{"formula": "GaO6ScTe", "sg": "P321", "xc": "r2SCAN+rVV10", "CB to CB+1 separation ΔE at the CBM k-point [eV]": 0.39, "smallest energy separation to the next band among states near the valence band maximum [eV]": 0.00, "m_h* along the lightest direction [mₑ]": 6.60, "effective hole mass m_h* along the direction of largest mass [mₑ]": 13.96, "abs(E_v↑ − E_v↓) [eV]": 0.00, "VB1–VB2 splitting at the VBM [eV]": 0.00}
{"formula": "I4KNa3Sr2Te2", "sg": "C2/m", "xc": "r2SCAN+rVV10", "CB to CB+1 separation ΔE at the CBM k-point [eV]": 0.13, "smallest energy separation to the next band among states near the valence band maximum [eV]": 0.00, "m_h* along the lightest direction [mₑ]": 0.39, "effective hole mass m_h* along the direction of largest mass [mₑ]": 40.5, "abs(E_v↑ − E_v↓) [eV]": 0.00, "VB1–VB2 splitting at the VBM [eV]": 0.26}
{"formula": "BeN2Si", "sg": "Pmc2_1", "xc": "DFT-r2SCAN", "CB to CB+1 separation ΔE at the CBM k-point [eV]": 2.85, "smallest energy separation to the next band among states near the valence band maximum [eV]": 0.05, "m_h* along the lightest direction [mₑ]": 0.87, "effective hole mass m_h* along the direction of largest mass [mₑ]": 5.79, "abs(E_v↑ − E_v↓) [eV]": 0.00, "VB1–VB2 splitting at the VBM [eV]": 0.10}
{"formula": "Al2CuNaS4", "sg": "Pc", "xc": "DFT-r2SCAN", "CB to CB+1 separation ΔE at the CBM k-point [eV]": 0.86, "smallest energy separation to the next band among states near the valence band maximum [eV]": 0.00, "m_h* along the lightest direction [mₑ]": 4.22, "effective hole mass m_h* along the direction of largest mass [mₑ]": 19.76, "abs(E_v↑ − E_v↓) [eV]": 0.00, "VB1–VB2 splitting at the VBM [eV]": 0.16}
{"formula": "GaVI2Br", "sg": "Pnma", "xc": "r2SCAN+rVV10", "CB to CB+1 separation ΔE at the CBM k-point [eV]": 0.01, "smallest energy separation to the next band among states near the valence band maximum [eV]": 0.00, "m_h* along the lightest direction [mₑ]": 2.41, "effective hole mass m_h* along the direction of largest mass [mₑ]": 21.96, "abs(E_v↑ − E_v↓) [eV]": 0.00, "VB1–VB2 splitting at the VBM [eV]": 0.03}